Simulation summary

Compound	System	Theory	Remark	Result
W (110), bare	reaction HfI4 → HfI3* + I* at a full inhibitor layer of aniline (bound by aniline → C6H6N* + ½ H2; 2.0 per nm²), less one molecule per cell,, slab cell with a surface area of 1.48 nm²	rev-vdW-DF2//r2SCAN+rVV10	not checked against measurements; from a constrained structure, not a true saddle	TS energy relative to separated reactants -4.28 eV; change in transition-state energy on inhibition, inhibited minus uninhibited, most favourable site on each surface 0.42 eV
Co (0001), bare	reaction Ru(EtCp)2 → Ru(EtCp)* + EtCp* (Ru(EtCp)2 = bis(ethylcyclopentadienyl)ruthenium) at a full inhibitor layer of (dimethylamino)trimethylsilane (bound by SiMe3(NMe2) → SiC5H14N* + ½ H2; 2.0 per nm²), less one molecule per cell,, slab cell with a surface area of 1.47 nm²	r2SCAN+rVV10	not checked against measurements; from a constrained structure, not a true saddle	TS energy relative to separated reactants -0.25 eV; ΔE‡ (from the adsorbed state) 1.04 eV; change in transition-state energy on inhibition, inhibited minus uninhibited, most favourable site on each surface 0.37 eV
amorphous HfO₂ with 6.7 OH per 100 Å² of surface	reaction O-H* + HfCl4 → O-HfCl3* + HCl at a full inhibitor layer of iodoethane (bound by EtI → C2H5* + I*; 1.7 per nm²), less one molecule per cell,, slab cell with a surface area of 1.19 nm²	ωB97M-V//r2SCAN+rVV10	not checked against measurements; one patch of a glass that a learned potential made	TS energy relative to separated reactants -0.99 eV; ΔE‡ (from the adsorbed state) 1.67 eV; change in transition-state energy on inhibition, inhibited minus uninhibited, most favourable site on each surface 0.61 eV; E(adsorbed products) − E(separated reactants) -1.73 eV; reaction energy from the separated reactants to the separated products -1.19 eV
Ru (0001), bare	reaction [C6H17N2Si]* + RuCp2 → C5H5* + [C6H17N2Si]Ru(C5H5)* (RuCp2 = bis(cyclopentadienyl)ruthenium) at a full inhibitor layer of bis(dimethylamino)dimethylsilane (bound by SiMe2(NMe2)2 → SiC6H17N2* + ½ H2; 1.9 per nm²), slab cell with a surface area of 1.57 nm²	rev-vdW-DF2//r2SCAN+rVV10	not checked against measurements; an unconfirmed saddle	TS energy relative to separated reactants 1.80 eV; ΔE‡ (from the adsorbed state) 2.46 eV
a-Si₃N₄ with 4.3 NH₂/nm² and 4.3 NH/nm²	reaction [C2F3O2]* + Hf(NMe2)4 → NMe2* + [C2F3O2]Hf(NMe2)3 (Hf(NMe2)4 = tetrakis(dimethylamido)hafnium) at a full inhibitor layer of CF3COOH (bound by CF3COOH + NH2* → C2O2F3* + NH3; 3.4 per nm²), slab cell with a surface area of 1.16 nm²	HSE06-D3(BJ)//r2SCAN+rVV10	not checked against measurements; an unconfirmed saddle; its edge-sharing tetrahedra may be unusually reactive; one patch of a glass that a learned potential made; the slab has a lower form	TS energy relative to separated reactants 2.28 eV; ΔE‡ (from the adsorbed state) 2.88 eV
SiOₓ glass (x = 1.5, simulated as Si₄₄O₆₆)	reaction Si-O + H2O → Si-OH + H-O of one molecule with one Si-O bond, averaged over 3 representative bonds	PBE0-D3(BJ) on r2SCAN+rVV10 geometries	barely checked against measurements; the glass is a bond-switching model; probably about 0.2 eV too low, to judge by coupled cluster on molecules; at some sites the attacked bond doesn't fully break; at some sites a higher saddle may lie on the way	TS energy (relative to the isolated molecule and bare glass) 1.47 eV; transition-state energy above the molecule's lowest state beside the bond 1.74 eV
methylated amorphous SiO₂ with 2.8 Si-CH₃/nm² and 1.4 OH/nm² (model of SiOCH)	reaction Ru(tmm)(CO)3 → Ru(tmm)(CO)2* + CO (Ru(tmm)(CO)3 = tricarbonyl(trimethylenemethane)ruthenium) at a full inhibitor layer of butyltrihydroxysilane (bound by Si(nBu)(OH)3 → SiC4H11O3* + H*; 2.8 per nm²), less one molecule per cell,, slab cell with a surface area of 1.45 nm²	optB88-vdW//r2SCAN+rVV10	not checked against measurements; from a constrained structure, not a true saddle; one patch of a glass that a learned potential made; the slab may have a lower form	TS energy relative to separated reactants 0.99 eV; ΔE‡ (from the adsorbed state) 1.99 eV; change in transition-state energy on inhibition, inhibited minus uninhibited, most favourable site on each surface 0.05 eV
a-SiOC (9 at.% C, H-free, Si₄₂C₁₀O₆₄ supercell)	reaction Si-O + NH3 → Si-NH2 + H-O of one molecule with one Si-O bond, for one representative 1.66 Å Si–O bond, attacked Si coordinated by 3 O and 1 C, leaving O by 2 Si, Si–O–Si angle 129°	rev-vdW-DF2 on r2SCAN+rVV10 geometries	barely checked against measurements; the glass is a bond-switching model; probably about 0.2 eV too low, to judge by coupled cluster on molecules	TS energy (relative to the isolated molecule and bare glass) 1.41 eV
amorphous SiBCN with 8% H (modelled as Si28B24N54C8H10)	reaction Si-N + H2 → Si-H + H-N of one molecule with one Si-N bond, at one 1.86 Å bond picked for a low transition state, with the attacked Si bonded to 3 N and 1 C, and the leaving N to 3 Si at angles of 107° and 119° to the bond	r2SCAN+rVV10	barely checked against measurements; the glass is a bond-switching model; this glass's gap and easiest reactions may be those of defects; probably about 0.2 eV too low, to judge by coupled cluster on molecules	TS energy (relative to the isolated molecule and bare glass) 0.97 eV; transition-state energy above the molecule's lowest state beside the bond 0.97 eV
amorphous InGaZnO4	reaction Ga-O + H2 → Ga-H + H-O of one molecule with one Ga-O bond, at one 2.01 Å bond picked as typical, with the attacked Ga bonded to 5 O, and the leaving O to 2 Ga and 2 Zn at angles of 89°, 106° and 126° to the bond	r2SCAN on r2SCAN+rVV10 geometries	barely checked against measurements; a learned potential made the glass; other bonds change too; probably about 0.2 eV too low, to judge by coupled cluster on molecules; the search is unsure in glasses with a metal; reducing the cations instead may be far more favourable	TS energy (relative to the isolated molecule and bare glass) 2.16 eV; transition-state energy above the molecule's lowest state beside the bond 0.23 eV
PSG with a 1:8 P:Si atomic ratio (modeled as Si₃₂P₄O₇₄)	reaction P-O + HF → P-F + H-O of one molecule with one P-O bond, for one 1.55 Å bond taken as typical, with O (linking 1 P and 1 Si at 147°) displaced from the attacked P (4-fold coordinated by O)	PBE0-D3(BJ) on r2SCAN+rVV10 geometries	barely checked against measurements; the glass is a bond-switching model; other bonds change too; probably about 0.2 eV too low, to judge by coupled cluster on molecules; the highest of 3 saddles; the H passes by way of another atom; a higher saddle may lie on the way	TS energy (relative to the isolated molecule and bare glass) 1.03 eV; transition-state energy above the molecule's lowest state beside the bond 1.50 eV
amorphous Al₂O₃ with 7.2 OH per 100 Å² of surface	reaction O-[C3H9Si]* + MoO2Cl2 → O-MoO2Cl* + [C3H9Si]Cl at a full inhibitor layer of (diethylamino)trimethylsilane (bound by SiMe3(NEt2) + H* → SiC3H9* + C4H11N; 2.7 per nm²), less one molecule per cell,, slab cell with a surface area of 1.11 nm²	HSE06-D3(BJ)//r2SCAN+rVV10	not checked against measurements; one patch of a glass that a learned potential made; the slab has a lower form	TS energy relative to separated reactants 0.07 eV; ΔE‡ (from the adsorbed state) 1.33 eV; E(adsorbed products) − E(separated reactants) -0.92 eV; reaction energy from the separated reactants to the separated products -0.33 eV
bare Pt(111)	reaction [C5H6O2]H* + MoO2Cl2 → [C5H6O2]MoOCl2(OH)* at a full inhibitor layer of acetylacetone (enol) (bound by Hacac → C5H7O2* + ½ H2; 2.4 per nm²), 1.67 nm² cell	optB88-vdW//r2SCAN+rVV10	not checked against measurements	TS energy relative to separated reactants -0.08 eV; ΔE‡ (from the adsorbed state) 0.71 eV; E(adsorbed products) − E(separated reactants) -0.89 eV
non-crystalline SiCN hydrogenated to 39 at.% H (cell formula Si₃₆N₂₂C₂₈H₅₄)	reaction Si-H + H2O → Si-OH + H2 of one molecule with one Si-H bond, for one reaction site picked to give a low-energy transition state, where H bonded to 1 Si is displaced from Si bonded to 1 H, 1 N and 2 C, breaking a 1.5 Å bond	rev-vdW-DF2 on r2SCAN+rVV10 geometries	barely checked against measurements; the glass is a bond-switching model; probably about 0.2 eV too low, to judge by coupled cluster on molecules	TS energy (relative to the isolated molecule and bare glass) 1.16 eV; transition-state energy above the molecule's lowest state beside the bond 1.58 eV
TiN(111), with a full layer of NH in the places of the next N	reaction N-H* + MoCl5 → N-MoCl4* + HCl, 0.93 nm² cell	r2SCAN+rVV10	this method missed its lab check on barriers; a lower path may exist	TS energy relative to separated reactants -1.01 eV
amorphous TiO₂ with 4.1 OH per 100 Å² of surface	reaction O-H* + Hf(NMe2)4 → O-Hf(NMe2)3* + HNMe2 (Hf(NMe2)4 = tetrakis(dimethylamido)hafnium) at a full inhibitor layer of butanethiol (bound by BuSH + OH* → C4H9S* + H2O; 2.7 per nm²), less one molecule per cell,, slab cell with a surface area of 1.46 nm²	rev-vdW-DF2//r2SCAN+rVV10	not checked against measurements; from a constrained structure, not a true saddle; one patch of a glass that a learned potential made; the true top may be higher	TS energy relative to separated reactants -1.34 eV; ΔE‡ (from the adsorbed state) 0.32 eV; change in transition-state energy on inhibition, inhibited minus uninhibited, most favourable site on each surface 0.43 eV
Cu (111), bare	reaction [C5H4N]* + Ru(tmm)(CO)3 → [C5H4N]Ru(tmm)(CO)2* + CO (Ru(tmm)(CO)3 = tricarbonyl(trimethylenemethane)ruthenium) at a full inhibitor layer of pyridine (bound by pyridine → C5H4N* + ½ H2; 4.7 per nm²), less one molecule per cell,, slab cell with a surface area of 1.48 nm²	rev-vdW-DF2//r2SCAN+rVV10	not checked against measurements; from a constrained structure, not a true saddle	TS energy relative to separated reactants 2.77 eV; ΔE‡ (from the adsorbed state) 3.26 eV
amorphous Ta₂O₅ with 4.7 OH per 100 Å² of surface	reaction Hf(NMe2)4 → HfC8H24N4(H2)* (in which the surface's O-H bond parts, with what it took from the surface in brackets; Hf(NMe2)4 = tetrakis(dimethylamido)hafnium) at a full inhibitor layer of trimethoxy(propyl)silane (bound by Si(nPr)(OMe)3 + H* → SiC5H13O2* + CH4O; 1.6 per nm²), slab cell with a surface area of 1.27 nm²	r2SCAN+rVV10	not checked against measurements; one patch of a glass that a learned potential made; the slab has a lower form; the top may be a constrained point on the way into the layer	TS energy relative to separated reactants -0.15 eV
amorphous MoO₃ with 4.1 × 10¹⁴ OH/cm² (model of Mo native oxide)	reaction O-[C6H11]* + MoCl5 → O-MoCl4* + [C6H11]Cl at a full inhibitor layer of 3-hexyne (bound by hexyne + H* → C6H11*; 2.7 per nm²), less one molecule per cell,, slab cell with a surface area of 1.46 nm²	r2SCAN+rVV10	not checked against measurements; from a constrained structure, not a true saddle; one patch of a glass that a learned potential made	TS energy relative to separated reactants 1.19 eV; ΔE‡ (from the adsorbed state) 2.10 eV
bare WC(0001), ending in W	reaction SiMe3(NMe2) → SiMe3* + NMe2* (SiMe3(NMe2) = (dimethylamino)trimethylsilane), 0.88 nm² cell	rev-vdW-DF2//r2SCAN+rVV10	r2SCAN+rVV10 missed its lab check on barriers; a higher saddle may lie on the way; an unconfirmed saddle	TS energy relative to separated reactants -0.57 eV
a-SiC:H with 42 at.% H (modeled as Si₄₀C₄₄H₆₀)	reaction Si-CH3 + HF → Si-F + CH4 of one molecule with one Si-CH3 bond, averaged over 3 representative bonds	r2SCAN+rVV10	barely checked against measurements; the glass is a bond-switching model; probably about 0.2 eV too low, to judge by coupled cluster on molecules	TS energy (relative to the isolated molecule and bare glass) 1.58 eV; transition-state energy above the molecule's lowest state beside the bond 1.70 eV
non-crystalline SiCN hydrogenated to 21 at.% H (cell formula Si₄₆N₃₂C₂₆H₂₈)	reaction Si-C + NH3 → Si-NH2 + H-C of one molecule with one Si-C bond, at one 1.92 Å bond picked for a low transition state, with the attacked Si bonded to 1 H, 1 N and 2 C, and the leaving C to 1 H and 3 Si at angles of 97°, 112° and 133° to the bond	PBE0-D3(BJ) on r2SCAN+rVV10 geometries	barely checked against measurements; the glass is a bond-switching model; this glass's gap and easiest reactions may be those of defects; probably about 0.2 eV too low, to judge by coupled cluster on molecules	TS energy (relative to the isolated molecule and bare glass) 0.39 eV; transition-state energy above the molecule's lowest state beside the bond 0.97 eV
Cu₂O(100) with a bridging OH density of 5.6 nm⁻², as a model of the native oxide on Cu	reaction O-H* + HfCl4 → O-HfCl3* + HCl at a full inhibitor layer of aniline (bound by aniline + OH* → C6H6N* + H2O; 4.2 per nm²), slab cell with a surface area of 1.43 nm²	optB88-vdW//r2SCAN+rVV10	not checked against measurements	TS energy relative to separated reactants 1.39 eV; ΔE‡ (from the adsorbed state) 1.93 eV; change in transition-state energy on inhibition, inhibited minus uninhibited, most favourable site on each surface 2.07 eV; E(adsorbed products) − E(separated reactants) 1.24 eV; reaction energy from the separated reactants to the separated products 0.91 eV